Computed values

palladium silicide (Pd2Si) in Fm-3m was studied in r2SCAN, where its ρ equals 8.709 g cm⁻³, its avg. NN distance rNN equals 2.462 Å, its lattice constant a equals 5.685 Å and its shortest interatomic distance involving Pd equals 2.462 Å. When Pd2Si (P-62m) is measured, the density is 9.59 g/cm³.